Simulation summary

Ba2NiH4 (I4/mmm) by HSE → volume 17.0 Å³/atom
NaMg2AlSeS3 (Cm) by HSE (remark: doubtful) → hole mass (harmonic mean over directions) 1.715 m_e
AgAl5 (P4/mmm), Ga dopant on an Al site (site 1 of 3), 1 out of 20 by DFT-LDA → density of states within about 0.4 eV of the Fermi level 0.364 states/eV per atom
Mg6Pt2Ag (P-3m1) by GGA-PBEsol → energy of formation -0.46 eV/atom
RuIr3Si2 (Pmc21), Fe substituting for Ir (next to 6 Ir, 2 Ru and 5 Si), 1 in 12 by HSE (remark: doubtful) → substitution energy 0.60 eV
(100) Rb2PtTe2 surface (Immm), film 8.0 angstroms in thickness by HSE → work function 3.36 eV
B20 cobalt monosilicide (P213), Cu dopant on a Si site, 1 out of 16 by GGA-PBEsol (remark: doubtful: the moment doesn't fit the electron count, so bands are partly filled on this k-mesh) → computed gap between filled and empty levels 0.000 eV
(11-20) BaGdO2 surface (R-3m), film 3.5 angstroms in thickness by HSE (remark: doubtful: it includes the strain energy of another functional's geometry) → surface energy 0.48 J/m2
Sr3SnTe4 (Pmm2) by HSE → lattice constant a 4.666 Å, lattice constant b 13.29 Å, lattice constant c 4.724 Å, density 5.054 g/cm³, mean distance to the nearest neighbour 3.239 Å, mean distance from Sr to its 6 nearest neighbours 3.329 Å
MgCdZn2O4 (Pm), N dopant on an O site (next to 2 Cd, 1 Mg and 1 Zn), N doping level: 25% by LDA (VWN) → computed widest gap near the Fermi level 0.221 eV, computed gap between filled and empty levels 0.000 eV
Ir8Rh, (100)-oriented film, around 8 Å thick, {110} surface in the parent cubic setting, substitutional Ni on the outermost Ir sites by HSE → net moment 0.31 μB/atom
Sc5Al3N8 (P4mm), neutral N vacancy (site 5 of 6), 32-atom cell, from the pure elements by HSE (remark: doubtful: it includes the strain energy of another functional's geometry) → defect formation energy 4.26 eV